First-principles data

[r²SCAN+rVV10] amorphous phase of GeS2, one Xe atom, lowest-energy interstitial site of one cell, centre 3.81 Å from the nearest pristine host atom, shortest contact with the host Xe···S 3.88 Å (remark: not checked against measurements; a learned potential made the glass): solution energy (from the free gas, negative if bound) = -0.38 eV, zero-point correction to the solution energy = 0.01 eV
[r2SCAN] w-GaN:Lu with Lu at 33.3% of cation sites, (0001) film, εxx = εyy = +2%, single SQS cell (Ga32Lu16N48), single ferroelectric domain (remark: not checked against measurements): elastic constant C11 = 242 GPa, elastic constant C12 = 115 GPa, elastic constant C13 = 110 GPa, elastic constant C33 = 197 GPa, elastic constant C44 = 81 GPa
[r2SCAN] interstitial F at the coincidence interface of Si-terminated CoSi2(111) with N-terminated WC-type TaN(0001), one solute atom per 0.86 nm², matched at 7:12 surface cells, rotated by 10.9°, TaN strained by -2.2% and -2.2% (remark: not checked against measurements; an idealized interface, with no sites tried inside the TaN; a lower structure may exist; the clean interface may be only metastable; the fracture surfaces are metastable; the conductor would break within itself first): free-surface segregation energy from its most stable form, which pushes one Co off its site into an interstice, in bulk CoSi2 (negative if bound) (solute on the CoSi2 fracture surface) = -3.18 eV
[ωB97M-V/SMD//B3LYP-D4] In–O bond cleavage by HCl in the indium silicate cluster model In(OH)2(H2O)-OSi(OH)3 in aqueous solution, explicit solvation by 3 extra waters, 1 molar etchant in preassociated form, bond from metal to entering group formed first (remark: this method missed its lab check; the metal has fewer neighbors than in many solids, so may react far more easily than its film; the metal may hold too few waters; ωB97M-V's barriers on metals are below measured ones; forms with a further bridge, which can be much lower, were left out): Gibbs energy barrier at 25 °C (largest rise from the reactants or any minimum reached first) = 31.5 kJ/mol, log10 of the Eyring rate per bond in s⁻¹ (25 °C, 1 mol/L of preassociated etchant) = 7.3
[HSE06] interstitial H near the a-La2O3/a-HfO2 interface, distance to interface 1 = 0.1 Å, in a-La2O3, CN(O) = 1 at q = +1, CN(Hf) = 1 and CN(La) = 2 at q = -1 (remark: one site in one model; shallow levels aren't counted): stable charge with the Fermi level at the VBM of amorphous La2O3 = 1 e, stable charge with the Fermi level at the CBM of amorphous La2O3 = -1 e
[HSE06] sapphire (Al2O3), platinum interstitial defect (Pt(i)), spin state with total moment 1 μB for defect charge -1 and 0 μB for defect charge -2, metastable form of the defect at charge -2 (remark: one charge is never the lowest (negative U); such barriers missed their lab check, and real ones can be far lower): classical capture barrier from the configuration-coordinate curves (electron capture at charge -1) = 0.09 eV, Marcus capture barrier (electron capture at charge -1) = 0.06 eV
[r2SCAN] vacancy on the Ga site near the interface of SiO2 on both polar surfaces of Al0.25Ga0.75N, 3.9 Å into Al0.25Ga0.75N from interface 2, N-face Al0.25Ga0.75N (000-1) / SiO2, 4-fold N coordination (remark: one site in one model; one charge is only metastable; the defect moves or rebonds away from this site; includes a wider rearrangement of the stack; not converged with the cell's size; the same calculation in HSE06 missed its lab check): transition level above valence band of Al0.25Ga0.75N (+4/+3) = -0.16 eV
[HSE06 on r²SCAN geometries] GaAs [F-43m], Mn on Ga's site at the As core of the perfect 60° dislocation, Burgers vector 1/2⟨110⟩, line along ⟨110⟩, glide plane (111), core structure: glide set, with a 5/7 ring and a single period, one defect per 16.0 Å of line (remark: not checked against measurements; includes the potential of a charged line, which depends on the cell): transition level above the bulk valence band (+2/-1, at the core) = 0.36 eV
[r²SCAN+rVV10] (OH + H)/AlN(10-10) at full coverage (one OH atop each surface Al, one H atop each surface N), band of the symmetric Mo-O stretch of O bonded to Mo (one mode per cell) at the reacting site after the step O-H* + MoO2Cl2 → O-MoO2Cl* + HCl, slab model with a cell area of 0.9 nm² (remark: the product may have lower forms): harmonic wavenumber = 1009 cm-1, harmonic wavenumber with D in place of H = 1008 cm-1
[rev-vdW-DF2] SiHCl3* → SiCl3* + H* on NbSi2(10-12), Si-terminated, 3.9 CH3O nm⁻² precoverage, periodic surface cell of 1.53 square nanometres (remark: this method missed its lab check on clean surfaces' barriers; it may split as it lands; the saddle is mainly another motion than the bond's breaking): activation barrier from the adsorbed reactant = 0.26 eV
[PBEsol on HSE06 geometries] rutile SnO2 [P4_2/mnm], chromium atom occupying a tin lattice site (Cr(Sn)), charge +1, spin 1/2, about D2h symmetry, nucleus: O with 1 Cr at 1.90 Å and 2 Sn at 2.12 to 2.14 Å, 1.9 Å from the atom with the most spin, mean of 4 alike (remark: the ground state is unsure): isotropic ¹⁷O hyperfine coupling a = 2.43 MHz, axial ¹⁷O hyperfine coupling b (A∥ = a + 2b) = 5.49 MHz, quadrupole coupling eQVzz/h of ¹⁷O = 3.54 MHz, net spin on the atom (in its Voronoi cell) = -0.021 electrons
[HSE06-D3(BJ)//r²SCAN+rVV10] Ge(110), with one H on each top Ge atom, etch step (*Ge)(*GeH)Ge(OH)2 + H2O(g) + H2O(g) → (*GeH)Ge(OH)3 + *GeH + H2O(g) (H2O breaking the Ge-Ge back bond, with a second H2O as the proton's relay; once the site has reacted with 1 H2O), 1.36 nm² cell (remark: not checked against measurements): co-adsorption energy of both molecules before reaction (negative if bound) = -0.96 eV, reaction energy (from the separated reactants to the separated products) = -0.28 eV, reaction energy (from the separated reactants to the adsorbed products, before desorption) = -0.51 eV, desorption energy of the gaseous product = 0.23 eV